Calculated properties

DFT-r2SCAN predicts that a Kᵢ center in rhombohedral BaTiO₃ has a distance between K and its nearest neighbor O in the +1 charge state of 2.19 Å.

DFT-HSE06 gives K on Hf's site in monoclinic HfO2 (space group P21/c) a distance between K and its nearest neighbor O in the +1 charge state of 2.32 Å, a distance of the K atom from the lattice site, charge +1 of 0.94 Å, a distance between K and its nearest neighbor O in the 0 charge state of 2.29 Å, a distance of the K atom from the lattice site, charge 0 of 0.22 Å, a distance between K and its nearest neighbor O in the -1 charge state of 2.30 Å and a distance of the K atom from the lattice site, charge -1 of 0.20 Å.

DFT-r2SCAN predicts that a K_In center in cubic In₂O₃ (site 8a, first coordination shell 6 × O, average site–O distance 2.18 Å) (remark: this charge state isn't settled) has a distance between K and its nearest neighbor O in the +3 charge state of 2.41 Å, a distance of the K atom from the lattice site, charge +3 of 1.09 Å, a distance between K and its nearest neighbor O in the +1 charge state of 2.38 Å, a distance of the K atom from the lattice site, charge +1 of 0.93 Å, a distance between K and its nearest neighbor O in the 0 charge state of 2.51 Å and a distance of the K atom from the lattice site, charge 0 of 0.02 Å.

DFT-r2SCAN predicts that a K_Si center in sinoite (Si₂ON₂) has a distance between K and its nearest neighbor O in the -2 charge state of 2.32 Å, a distance of the K atom from the lattice site, charge -2 of 2.20 Å, a distance between K and its nearest neighbor O in the -3 charge state of 2.32 Å and a distance of the K atom from the lattice site, charge -3 of 2.13 Å.